formula & symmetry & system & theory & result \\
\hline
trigonal V2SnO6 (11-20) & P-31m & thickness t = 4.9 Å & HSE06 hybrid DFT & calculated smallest direct gap 2.533 eV; largest spin moment on one atom 0.000 μB \\
trigonal AlSCl & P3m1 & - & r2SCAN+D3(BJ) & volume 23.0 Å³/atom \\
tetragonal LaAg3Al & I4mm & tin substitutional on aluminum, 1 out of 5 & DFT (PBEsol) & density of states within about 0.4 eV of the Fermi level 0.647 states/eV per atom \\
orthorhombic VRh (100) & Cmmm & thickness t = 8.6 Å & HISS & work function 4.58 eV \\
tetragonal ordered In0.75Al0.25As0.75P0.25 & P4/mmm & - & PET-OMat-S (machine-learned potential) & volume 22.0 Å³/atom \\
monoclinic HfSTe & P2_1/m & nitrogen substitutional on sulfur, 1 out of 8 & r2SCAN+D3(BJ) & lattice constant a 6.568 Å; lattice constant b 3.725 Å; lattice constant c 6.770 Å; mean distance from the doped site to its 3 nearest neighbours 2.034 Å; change in volume per atom -1.072 % \\
In3TeSeS2 & P-1 & - & PET-OMat-S (machine-learned potential) & transverse speed of sound in a polycrystal 1.958 km/s; elastic Debye temperature 218.4 K \\
rhombohedral Ga6NP4As & R3 & - & DFT (PBEsol) & hole mass (harmonic mean over directions) 0.351 m_e \\